Simulation summary

- Ag2Au6Zn3 in C2/m, #12: r2SCAN mean Bader basin volume (Ag) 15.8 Å³, mean Bader basin volume (Au) 19.2 Å³, mean Bader basin volume (Zn) 11.7 Å³
- Sr2CuO2(CO3) in I4/m, #87: r2SCAN bulk over shear modulus 2.22, longitudinal sound speed 5.65 km/s, transverse sound speed 3.00 km/s, mean sound speed 3.35 km/s, Debye temperature 428 K, minimum lattice thermal conductivity 1.2 W/(m K)
- BaVF4 in Cmcm, #63: r2SCAN+U largest spin moment within a sphere 2.22 μB
- ordered AgAlSe0.5S1.5 in C2, #5: r2SCAN mean Bader basin volume (Ag) 22.0 Å³, mean Bader basin volume (Al) 5.5 Å³, mean Bader basin volume (Se) 33.4 Å³, mean Bader basin volume (S) 29.3 Å³